crystal & symmetry & case & theory & remark & mean nearest-neighbour distance [angstrom] & distance between the top and bottom atomic planes of the slab [angstrom] & shortest interatomic distance [angstrom] \\
\hline
Mn2Fe5Co & P-6m2 & (11-20) surface, 6.1 Å film & PBEsol & doubtful & 2.339 & 4.936 & 2.290 \\
HfTiV2O8 & Cmmm, orthorhombic & (010) surface, film thickness 9.9 Å & r2SCAN & - & 1.895 & 8.848 & 1.796 \\